Calculated properties

Q: What does r2SCAN give for Y2Cu2Ge3 (Cmcm)?
A: The G-modulus is 68 GPa and the Young modulus is 167 GPa.

Task: estimate the r2SCAN result for TbNbO4 (I41/amd).
Answer: G-modulus 46 GPa and Young modulus 124 GPa

Q: What does r2SCAN give for IrPtGa3 (P-4c2)?
A: The G-modulus is 61 GPa and the Young modulus is 162 GPa.

Task: estimate the r2SCAN result for Rh5Ge3 (Pbam).
Answer: G-modulus 61 GPa and Young modulus 165 GPa

Q: What does r2SCAN give for half-Heusler HfIrSb?
A: The G-modulus is 79 GPa and the Young modulus is 204 GPa.

Task: estimate the r2SCAN result for Nd2Co3Al9 (Cmcm).
Answer: G-modulus 78 GPa and Young modulus 190 GPa

Q: What does r²SCAN+U give for NiPtCr2O6 (R3)?
A: The G-modulus is 103 GPa and the Young modulus is 269 GPa.

Task: estimate the r2SCAN result for ScCo (Pm-3m).
Answer: G-modulus 66 GPa and Young modulus 163 GPa

Task: estimate the r2SCAN result for Lu6Th2V5Re3B32 (Pm).
Answer: G-modulus 206 GPa and Young modulus 474 GPa

Task: estimate the r²SCAN+D4 result for CuScGaF7 (P-1).
Answer: G-modulus 19 GPa and Young modulus 44 GPa

Task: estimate the r2SCAN result for Cs2KGaOS2 (P21/c).
Answer: G-modulus 11 GPa and Young modulus 27 GPa

Task: estimate the r2SCAN result for V4Be2C5 (P-3m1).
Answer: G-modulus 232 GPa and Young modulus 550 GPa

Q: What does r²SCAN+rVV10 give for Na2ScIn3Te6 (R-3m)?
A: The G-modulus is 22 GPa and the Young modulus is 56 GPa.

Task: estimate the r2SCAN result for ordered Cd0.5Zn0.5I2 (I41cd).
Answer: G-modulus 4 GPa and Young modulus 10 GPa

Task: estimate the r²SCAN+U result for CuMg3O4 (I4/mmm).
Answer: G-modulus 108 GPa and Young modulus 267 GPa

Task: estimate the r2SCAN result for BaCaZnTe3 (Pnma).
Answer: G-modulus 17 GPa and Young modulus 42 GPa